Within r²SCAN, an H atom (neighbours Zn at 1.71 Å (which has 3 O), In at 1.91 Å (4 O); nearest O at 2.50 and 2.57 Å) at an O vacancy holding one H (charge 0; as H on metal; the missing O was bonded to 3 In and 1 Zn; nearest metals In at 2.1 Å, Zn at 2.3 Å, In at 2.5 Å, In at 2.8 Å and Ga at 3.0 Å) in a-InGaZnO4 (remark: a learned potential made the glass; this form is never the stable one in HSE06) is found to have a s-orbital spin population in the atom's PAW sphere of 0.001 electrons.